{"compound": "UNi₂Ge₂", "space_group": "I4/mmm", "method": "r2SCAN", "remark": "not the ground state", "near-Fermi-level density of states (DOS, window half-width ≈ 0.2 eV) [states/eV per atom]": 1.186, "spin polarization around the Fermi energy [%]": 0.10, "largest single-site spin moment (m_max) [Bohr magnetons]": 2.372}
{"compound": "TiTa₂NbS₈", "space_group": "P2/m", "method": "rVV10", "volume per atom [Å³/atom]": 19.9}
{"compound": "thallium lead iodide", "space_group": "Cmcm", "method": "PBEsol", "electron effective mass [mₑ]": 0.32}
{"compound": "C₆H₁₀S₂", "space_group": "P2₁/c", "system": "ε_biax = -0.75% in the (001) plane", "method": "rVV10", "remark": "doubtful", "electron effective mass [mₑ]": 0.77}
{"compound": "SrMo₂O₄", "space_group": "Imma", "method": "PBEsol+DMFT", "maximum dynamically screened moment of a d shell in the paramagnetic state [Bohr magnetons]": 1.660, "maximum equal-time d-shell moment [Bohr magnetons]": 2.182}
{"compound": "CaSn2Te3", "space_group": "P-3m1", "system": "+1% biaxial strain in the (0001) plane", "method": "BEEF-vdW", "volume per atom [Å³/atom]": 34.7}
{"compound": "PtNi₃Ge₂", "space_group": "P6̄m2", "method": "WC", "computed energy gap [eV]": 0.00}
{"compound": "MoAg₄", "space_group": "I4/mmm", "method": "HSE06", "near-Fermi-level density of states (DOS, window half-width ≈ 0.2 eV) [states/eV per atom]": 0.357}
{"compound": "Os3O6Br5Cl", "space_group": "Fmm2", "method": "TM", "computed energy gap [eV]": 0.00}
{"compound": "Hf4Ru5Zn", "space_group": "P4/mmm", "method": "PBEsol", "incompressibility [GPa]": 213}
{"compound": "ZrPdGa", "space_group": "P6₃/mmc", "method": "PET-OMat-S (machine-learned potential)", "volume per atom [Å³/atom]": 17.3}
{"compound": "Cr₃Ge", "space_group": "Pm3̄n", "system": "uniaxial [111] strain of +0.5%", "method": "r2SCAN", "a [Å]": 4.542, "crystal density [g/cm³]": 8.101, "average nearest-neighbor distance [Å]": 2.337, "smallest first-neighbour distance of germanium [Å]": 2.536, "maximum distance from Ge to its first-shell neighbors [Å]": 2.543, "⟨ε⊥⟩ [%]": -0.136, "observed": "unstrained Cr3Ge (cubic, Pm-3n): density 7.68 g/cm³ (theoretical); unstrained Cr3Ge (β-W type, Pm-3n): a = 4.614 Å"}